Computed values

Crystal; Case; Theory; Remark; Segregation energy from a substitutional site in bulk NiAl (negative if bound) [eV]
P substituting for Ni at the Σ3 (112)[1-10] symmetric tilt grain boundary in CsCl-type NiAl; substituting on the most open Ni site, one solute atom per 0.80 nm²; r2SCAN; not checked against measurements; -0.11